Simulation summary

TaNbCN in R3m, (11-20) surface, 6.3 Å film
functional: DFT (PBEsol)
surface energy per unit area: 3.0 J m-2

AgAu₂ (010) in Immm, #71, 4.1 Å film
functional: WC
remark: doubtful: it includes the strain energy of another functional's geometry
surface energy per unit area: 1.4 J m-2

VO₂ (010) in Pnma, #62, 5.7 Å film
functional: MACE-MPA-0 (machine-learned potential)
surface energy per unit area: 0.4 J m-2

Ga₅P₂As₃ (010) in Cm, #8, 7.9 Å film
functional: revPBE
remark: doubtful: it includes the strain energy of another functional's geometry
surface energy per unit area: 0.5 J m-2

hcp Al (10-10), 14.8 Å film
functional: SevenNet-l3i5 (machine-learned potential)
surface energy per unit area: 0.7 J m-2
measured: Al (fcc, Fm-3m): mean surface energy = 1.169 J/m² (polycrystal, ultrasonic measurement)

TiVGe₂Si₂ (100) in C2, #5, 8.3 Å film
functional: PET-OMat-S (machine-learned potential)
surface energy per unit area: 1.5 J m-2

MnPdTe2 in P-3m1, (11-20) surface, 8.3 Å film
functional: DFT (PBEsol)
surface energy per unit area: 0.5 J m-2

GeSiO4 in P21/c, (001) surface, 4.7 Å film
functional: DFT-LDA
surface energy per unit area: 1.4 J m-2

Mg3HgSTe3 in P3m1, (11-20) surface, 11.1 Å film
functional: PW91
remark: doubtful: it includes the strain energy of another functional's geometry
surface energy per unit area: 0.2 J m-2

Pb₃CdTe₄ (100) in C2/m, #12, 14.6 Å film
functional: r2SCAN meta-GGA
remark: doubtful: it includes the strain energy of another functional's geometry
surface energy per unit area: 0.3 J m-2

FeNiCu (11-20) in P3m1, #156, 6.2 Å film
functional: SevenNet-l3i5 (machine-learned potential)
surface energy per unit area: 1.6 J m-2

TiWN (11-20) in P3m1, #156, 4.5 Å film
functional: DFT (PBE)
surface energy per unit area: 2.6 J m-2